Calculated properties

We ran HSE06 on NaCl-type CdS (-0.5% axial strain in the [110] direction) and found that its computed band gap Eg is 1.20 eV. Experiment gives unstrained CdS (greenockite, P63mc) a band gap of 2.4 eV.
We ran optB88-vdW on cubic AlSb (F-43m) and found that its computed band gap Eg is 1.29 eV. As measured, it has a band gap of 1.6 eV (300 K).
We ran HSE06 on Nb2WZn (P4/mmm) and found that its computed band gap Eg is 0.00 eV.
When AlVO4 (Cmcm) is calculated with DD-RSH-CAM, the computed band gap Eg is 6.57 eV.
When trigonal In3P2As (P-3m1) (-1% axial strain in the [0001] direction) is calculated with r2SCAN, the computed band gap Eg is 0.00 eV.
When tetragonal RuCoNiAl3 (P4mm) ((001) in-plane biaxial strain of +2%, no out-of-plane cell relaxation) is calculated with LDA, the computed band gap Eg is 0.00 eV.
We ran r2SCAN+SOC on orthorhombic TiRh5 (Cmmm) and found that its computed band gap Eg is 0.00 eV.
We ran r2SCAN on orthorhombic Fr2AsP2 (Fmmm) and found that its computed band gap Eg is 0.89 eV.
We ran HSE06 on monoclinic Rb2NaRhI4Br2 (C2/m) (at 1 GPa) and found that its computed band gap Eg is 2.06 eV.
When hexagonal TiW2N3 (P6_3mc) is calculated with rSCAN, the computed band gap Eg is 0.00 eV.
When orthorhombic Ba2InGaO5 (Ima2) is calculated with HSE06, the computed band gap Eg is 3.00 eV.
When cubic TiS2 (Fd-3m) (+6.75% shear strain between [110] and [001]) is calculated with WC, the computed band gap Eg is 0.00 eV. In the lab, unstrained TiS2 (P-3m1) shows a band gap of 0.2 eV (approximate, degenerate semiconductor).
We ran HSE06 on hexagonal MoN (P6_3/mmc) (-0.5% axial strain in the [0001] direction) and found that its computed band gap Eg is 0.00 eV. When unstrained MoN (hexagonal, ordered, P63mc) is measured, the band gap is 0 eV (a metal, no gap).
We ran vdW-DF2 on trigonal Sr2NH (P-3m1) (lattice parameters set to Ba2NH values) and found that its computed band gap Eg is 1.35 eV.
When monoclinic Al7InO12 (Pm) is calculated with r2SCAN0, the computed band gap Eg is 5.64 eV.
When monoclinic Y2ScPt6Pd3 (C2/m) (biaxially strained by +1.5% in the (010) plane) is calculated with HISS, the computed band gap Eg is 0.00 eV.